First-principles data

When wolframite-type InVO4 [P2/c] (+1.5% biaxial strain in the (001) plane) is calculated with PBEsol+DMFT, the largest paramagnetic-state d-shell local moment at long times is 0.046 Bohr magnetons and the highest instantaneous on-site magnetic moment of the d electrons is 1.455 Bohr magnetons. We ran PBEsol+DMFT on monoclinic Cd2MnICl5 [#8] and found that its largest paramagnetic-state d-shell local moment at long times is 4.872 Bohr magnetons and its highest instantaneous on-site magnetic moment of the d electrons is 4.885 Bohr magnetons.